| compound | space group | theory | remark | total magnetic moment per atom [μ_B/atom] |
|---|---|---|---|---|
| cubic W₃Co | Pm3̄n, #223 | DFT-PBEsol | - | 0.30 |
| BeHgMnTe3 | Imm2 | PBEsol+SOC | not the ground state | 0.83 |